Calculated properties

1. CoPtNi6 (P-6m2), neutral nickel vacancy defect (VNi) (site 2 of 2), 24 atoms/cell: DFT (LDA) near-Fermi-level density of states (DOS, window half-width ≈ 0.4 eV) 1.525 states/eV per atom, spin polarisation near the Fermi level -62.76 %, cell spin magnetic moment 17.21 μB, largest atomic spin magnetic moment 1.824 μB
2. ScInAl4N6 (Cm): PET-OMAD-S (machine-learned potential) volume per atom 11.9 Å3/atom
3. CaMgAuIn, (110) film, about 12 Å thick (on the ordered crystal's own axes), with Zn for the outermost In: DFT-r2SCAN (remark: doubtful) near-Fermi-level density of states (DOS, window half-width ≈ 0.2 eV) 0.554 states/eV per atom
4. Al4Zr2TiO12 (R-3): DFT-r2SCAN volume per atom 10.0 Å3/atom
5. Y2ZnAl (P4/mmm): HSE12+SOC calculated band gap 0.00 eV
6. Cd9SnSe8 (Cm), close pair: CHGNet 0.3.0 (machine-learned potential) defect pairing energy (negative when pairing is favourable) -0.529 eV
7. HfZrCN(1 0 0) slab (I-4m2), slab thickness = 9.2 Å: DFT (LDA) (remark: doubtful: it includes the strain energy of another functional's geometry) E_surf 1.96 J m⁻²
8. NbW2Mo(1 1 0) slab (F-43m), slab thickness = 9.0 Å: r²SCAN+SOC (remark: doubtful) near-Fermi-level density of states (DOS, window half-width ≈ 0.2 eV) 0.639 states/eV per atom
9. Co3AuN (Pm-3m): DFT-r2SCAN near-Fermi-level density of states (DOS, window half-width ≈ 0.4 eV) 0.589 states/eV per atom, spin polarisation near the Fermi level -71.46 %, largest atomic spin magnetic moment 1.673 μB
10. CaPt2AlSi (P4/nmm), neutral interstitial carbon atom (C_i), 30 atoms/cell: DFT-r2SCAN largest host-atom relaxation distance 0.461 angstrom
11. TiTaNi2Al4 (Pmm2): SCAN+rVV10 near-Fermi-level density of states (DOS, window half-width ≈ 0.4 eV) 0.644 states/eV per atom
12. Bi3SbSTe5 (Cm), neutral bismuth on the tellurium site (BiTe) (site 2 of 5), relative to the pure elements, supercell of 30 atoms: rVV10 defect formation enthalpy ΔHf 1.23 eV